DFT results

Compound & Symmetry & Functional & Result \\
\hline
orthorhombic Nb6SnSe & #51 & r²SCAN & formation energy -0.21 eV/atom \\
tetragonal TiTaMo4 & #123 & r²SCAN & volume 16.0 Å³/atom \\